First-principles data

Within DFT-PBEsol, WRu2Ag [Ama2, No. 40] (lattice parameters set to WRu2Ir values) is found to have a calculated energy band gap of 0.0 eV.
Within DFT-HSE06, WSTe [P3m1, No. 156] is found to have a calculated energy band gap of 0.0 eV.
ZnPbF6 [R-3] was studied in GW (G0W0 from r2SCAN), where its calculated energy band gap equals 5.1 eV.
Ni2CuSn [I4/mmm, No. 139] (-1% equibiaxial strain in (001)) was studied in DFT-HSE06 (remark: doubtful: it relaxed to a cell whose proportions differ from the given one's by over 8%), where its calculated energy band gap equals 0.0 eV.
YSeCl [F-43m, No. 216] was studied in GW (G0W0 from PBE), where its calculated energy band gap equals 3.7 eV.
Within DFT-HSE06, Ag2Ga2SeTe3 [C2, No. 5] is found to have a calculated energy band gap of 1.2 eV.
MgB2GeN4 [I-42m] (+1.2% uniaxial strain along [100]) was studied in DFT-r2SCAN, where its calculated energy band gap equals 3.6 eV.
Within PBEsol+DMFT, NiGe [P6/mmm] is found to have a calculated energy band gap of 0.0 eV.
Within DFT-HSE06, LaAl2B2 [P-3m1] (on the lattice of LaAl2C2) is found to have a calculated energy band gap of 0.0 eV.
Within HISS, Mo3AlGa2Sb3 [Fmm2, No. 42] (-0.8% equibiaxial strain in (100)) is found to have a calculated energy band gap of 0.0 eV.
InGaAsSb [P4mm, No. 99] (-0.75% equibiaxial strain in (001)) was studied in DFT-HSE06, where its calculated energy band gap equals 0.0 eV.
Within DD-RSH-CAM, Rb2TiCl4Br2 [I4/m, No. 87] (lattice parameters set to Rb2ZrCl4Br2 values) is found to have a calculated energy band gap of 5.5 eV.